First-principles data

1. m-zirconia, Al_Zr-v_O pair, charge +2, spin 1/2, on the O site with 3 Zr at a mean 2.09 Å, about C1 symmetry, nucleus: Zr with 7 O at 2.04 to 2.30 Å, 4.35 Å from the atom with the most spin: HSE06 hybrid DFT (remark: the isotropic part lacks core polarization) Zr-91 spin-dipolar hyperfine constant A_dip (A∥ = A_iso + 2A_dip) -1.66 MHz